First-principles data

With r²SCAN, we obtain for Sr₂OTe [P4/nmm, No. 129] a formation energy of -2.25 eV per atom.

Calculations on La3CoZn [C2/m] with r²SCAN yield a formation energy of -0.12 eV per atom.

Calculations on Ba₄LaO₅(130) [I4, No. 79] with r²SCAN yield a work function of 2.69 eV.

With r²SCAN, we obtain for VBO₄ [I-4, No. 82] a shear modulus of 24 GPa and a Young's modulus of 52 GPa.

With r²SCAN+rVV10, we obtain for CuGa₂AsTe₂ [Cmc2₁, No. 36] a computed band gap of 0.54 eV.

Calculations on BaSb₂O₆(11-22) [P-31m, No. 162] with r²SCAN yield a surface energy of 0.95 J/m².

With an independent-particle absorption spectrum (r²SCAN, shifted to HSE06's gap), we obtain for Sr3Ru2O9 [P-1] a computed height of the onset of absorption above the band gap of 0.03 eV, a birefringence at 589 nm of 0.229 and a refractive index at 589 nm of 2.39.

With r²SCAN's bands fitted to HSE06's (with spin-orbit coupling), we obtain for Sn2SeS [P21/c] (temperature: 600, bands: hse06, carriers: holes, doping: 19) a band gap of the bands used, in HSE06 with spin-orbit coupling of 1.10 eV.

Calculations on the (100) surface of Mg4CdS5 [I-4m2] with r²SCAN yield a surface energy of 0.63 J/m².

Calculations on MgHgCd2Se4 [I-42m] with r²SCAN yield an electronic permittivity by r2SCAN of 6.53.

Calculations on Dy₂O₂(SO₄) [C2/c, No. 15] with r²SCAN yield a volume of 11.7 Å³ per atom.

Calculations on permingeatite (Cu₃SbSe₄) with r²SCAN yield a plasma energy in r2SCAN of 1.79 eV, a resistivity at 300 K of a square wire 8 nm wide in r2SCAN of 122.5 μΩ cm, a phonon-limited resistivity at 77 K by Ziman's formula in r2SCAN of 13.88 μΩ cm, a Drude lifetime of the electrons at 300 K in r2SCAN of 20.8 fs, a rise of the phonon-limited resistivity with temperature at 300 K in r2SCAN of 0.350 % per K and a ratio of the highest to the lowest resistivity by direction in r2SCAN of 1.46.

With r²SCAN, we obtain for LiLu₄Ge₄(021) [Pnma, No. 62] a surface energy of 1.29 J/m².

Calculations on Al₂S₃ [R-3c, No. 167] with r²SCAN+rVV10 yield a lattice thermal conductivity along a at 300 K by the Boltzmann equation in r2SCAN of 9.95 W/(m K), a lattice thermal conductivity along b at 300 K by the Boltzmann equation in r2SCAN of 9.95 W/(m K), a lattice thermal conductivity along c at 300 K by the Boltzmann equation in r2SCAN of 13.67 W/(m K), a free path beyond which half of the heat is carried at 300 K by the Boltzmann equation in r2SCAN of 25.6 nm, a mean lattice thermal conductivity with one isotope of each element at 300 K by the Boltzmann equation in r2SCAN of 11.28 W/(m K) and a share of the heat-carrying phonons' scattering that is by four-phonon collisions at 300 K by the Boltzmann equation in r2SCAN of 5.0 %.

With Boltzmann equation in r²SCAN+rVV10, we obtain for ordered Mg₀.₂₅Hg₀.₂₅Cd₀.₅S [I-42m, No. 121] a share of the lattice thermal conductivity that is tunnelling between modes at 300 K by the Boltzmann equation in r2SCAN of 5.00 %, a ratio of the best direction's lattice thermal conductivity to the worst's at 300 K by the Boltzmann equation in r2SCAN of 1.28, a lattice thermal conductivity in its worst direction at 300 K by the Boltzmann equation in r2SCAN of 1.64 W/(m K), a mean width of the phonons, as a share of their frequency, at 300 K by the Boltzmann equation in r2SCAN of 1.90 % and a mean lattice thermal conductivity at 300 K by the Boltzmann equation in r2SCAN of 1.95 W/(m K).

With r²SCAN, we obtain for SrAlSiN₃(010) [Cc, No. 9] a surface energy of 1.49 J/m².